Calculated properties

r²SCAN with spin-orbit coupling predicts that tetragonal LiAsTeO6 in P4_2nm has a r²SCAN band gap including spin–orbit coupling of 1.59 eV.
DFT-r2SCAN gives monoclinic Li4MgGe2Se7 in Cc a volume per atom of 24.1 A^3/atom.
DFT-HSE06 predicts that tetragonal Pb15NiS32 in I4 has a computed VBM–CBM gap of 0.92 eV.
DFT-r2SCAN predicts that tetragonal ordered Hf0.5Ti0.5Ir in P4/mmm has a computed VBM–CBM gap of 0.00 eV.
r²SCAN+rVV10 predicts that trigonal ZnGeTe2 in P3m1 has a modulus of rigidity of 26 GPa and a modulus of elasticity of 65 GPa.
DFT-r2SCAN predicts that LiBiO3 in R-3 has a formation energy of a surface O vacancy of 2.15 eV.
DFT (LDA) gives the (210) surface of cubic nickel diarsenide (NM calculation) a surface energy γ of 1.26 J m⁻².
r²SCAN+rVV10 predicts that a neutral Br monovacancy in tetragonal Cs2MgBr4 in I4/mmm has an energy to create a vacancy of the most electronegative constituent of 4.12 eV and a M_tot(with vacancy) − M_tot(pristine) of 1 Bohr magnetons.
DFT-r2SCAN predicts that Ni24OsSi7 in Pm-3m has a net magnetization of 0.00 μ_B/atom.
DFT-r2SCAN predicts that Nb2Mo2MnBeAlSi in Fmmm has a ρ_calc of 7.15 g cm⁻³, a decomposition energy (negative if stable) of 118 meV per atom, a cohesive energy of 5.25 eV atom⁻¹ and a DOS at EF of 0.52 per eV per atom.
DFT-r2SCAN predicts that the (301) surface of tetragonal Zr2TiSi2 in P4/mbm has an electron work function of 3.90 eV.
DFT-r2SCAN predicts that orthorhombic Lu2HfS5 in Cmcm has a modulus of rigidity of 27 GPa and a modulus of elasticity of 72 GPa.